First-principles data

one Mg atom on defect-free freestanding single-layer GaS; r²SCAN+rVV10 (remark: this method missed its lab check); E_b at the lowest-energy site, relative to the free atom (positive = bound): 0.13 eV; transition-state energy relative to the isolated atom, for passage through the sheet: 1.56 eV; formation energy at the most stable site, referenced to bulk Mg: 1.68 eV; ΔE_TS for passing through the sheet (ref. bulk Mg): 3.38 eV
the gas-phase dissociation SiH3(OAc) → SiH2(OAc) + H; ωB97M-V//ωB97X-D3(BJ) (remark: not checked against measurements); bond strength (BDE, 0 K): 4.00 eV